First-principles data

crystal; space group; case; functional; remark; γ_surf [J/m²]
(101̄0) hexagonal UPtAl surface; P6̄2m; 11.9 Å thick film; GGA-PBEsol; -; 1.90
CoPt3; Pmmm; (110) surface, 8.8 Å film; MACE-MPA-0 (machine-learned potential); -; 1.75
Pt3Al; Pm-3m; (311) surface, 7.0 Å film; r²SCAN; -; 2.00
(100) monoclinic FrAlPo₂ surface; C2/c; 11.2 Å thick film; GGA-PBEsol; -; 0.17
(101̄0) trigonal KRhSe₂ surface; P3̄m1; 13.2 Å thick film; PET-MAD-S 1.6 (machine-learned potential); -; 0.50
Sr3MgIn2; P4/mmm; (110) surface, 8.6 Å film; PET-OMat-S (machine-learned potential); -; 0.44
GaAlB2P4; Cm; (010) surface, 8.7 Å film; r²SCAN; -; 0.98
(112̄0) rhombohedral Ba₂NiCu surface; R3m; 8.6 Å thick film; MACE-MPA-0 (machine-learned potential); -; 0.40
(010) orthorhombic ZrGa₂ surface; Cmmm; 19.2 Å thick film; r²SCAN; -; 1.26
Sc3ZnN; Cmcm; (110) surface, 12.5 Å film; r²SCAN; -; 1.47
(100) tetragonal TiIrAl₂ surface; I4̄m2; 9.7 Å thick film; r²SCAN; -; 1.98
(112̄0) trigonal TiNbMo surface; P3m1; 6.7 Å thick film; PET-OMAD-S (machine-learned potential); -; 2.32
(010) monoclinic AlBiS₂ surface; P2/c; 10.5 Å thick film; WC; doubtful: it includes the strain energy of another functional's geometry; 0.62
HfRuCoAl; F-43m; (110) surface, 8.6 Å film; MACE-MPA-0 (machine-learned potential); -; 2.03
Be3N2; P63/mmc; (10-10) surface, 9.8 Å film; N12-SX; doubtful: it includes the strain energy of another functional's geometry; 1.86
AlTiSiN; P63mc; (10-10) surface, 4.9 Å film; SOGGA; doubtful: it includes the strain energy of another functional's geometry; 1.60
(100) tetragonal UCoP₂ surface; P4/nmm; 5.5 Å thick film; SevenNet-0 (machine-learned potential); -; 1.40
(112̄0) rhombohedral MgScS₂ surface; R3̄m; 10.8 Å thick film; GGA-PBEsol; -; 1.10
(100) tetragonal YIrSi₃ surface; I4mm; 8.3 Å thick film; PET-MAD-S 1.6 (machine-learned potential); -; 1.39
cubic tellurium (Te); Pm3̄m; (110) slab, 8.9 Å thick film; WC; doubtful: it includes the strain energy of another functional's geometry; 0.38
(010) monoclinic Ni₇Al₃ surface; C2/m; 5.4 Å thick film; MACE-MPA-0 (machine-learned potential); -; 2.21
MoSi2-type Ti2Pd; I4/mmm; (101) surface, 14.7 Å film; MACE-MPA-0 (machine-learned potential); -; 1.97
(110) tetragonal ScZrRuGa surface; P4mm; 11.5 Å thick film; GGA-PBEsol; -; 1.82
PdCu4Zn5; P4/mmm; (110) surface, 6.3 Å film; r2SCAN+D3(BJ); doubtful: it includes the strain energy of another functional's geometry; 1.71
(101̄0) wurtzite boron phosphide surface; -; 11.0 Å thick film; DFT-LDA; doubtful: it includes the strain energy of another functional's geometry; 1.77
(001) orthorhombic TeSe surface; P2₁2₁2₁; 11.2 Å thick film; AM05; doubtful: it includes the strain energy of another functional's geometry; 0.11
(100) monoclinic ZrPd₆Au₂ surface; C2/m; 8.4 Å thick film; BLYP; doubtful: it includes the strain energy of another functional's geometry; 1.02
(100) monoclinic AuZn₅ surface; P2₁/m; 7.7 Å thick film; optB88-vdW; doubtful: it includes the strain energy of another functional's geometry; 1.51
(112̄0) trigonal BaRuPtO₆ surface; P312; 5.3 Å thick film; r²SCAN; -; 0.74
(010) orthorhombic SrGaBi surface; Pnma; 9.7 Å thick film; HSE; doubtful: it includes the strain energy of another functional's geometry; 0.62
(001) tetragonal MoCo₈ surface; I4/mmm; 7.0 Å thick film; r²SCAN; doubtful; 2.47
(112̄0) hexagonal Hf₄AlC₂Te surface; P6̄m2; 8.4 Å thick film; GGA-PBEsol; -; 2.05